formula & space group & functional & result \\
\hline
tetragonal Cu₄WO₅ & I4̄ & r2SCAN+rVV10 & density 6.43 g/cc; cohesion energy 5.05 eV/atom \\
trigonal MgZn₂P₂ & P3̄m1 & DFT-r2SCAN & density 4.17 g/cc; ΔE vs. competing phases -28 meV per atom; cohesion energy 2.77 eV/atom \\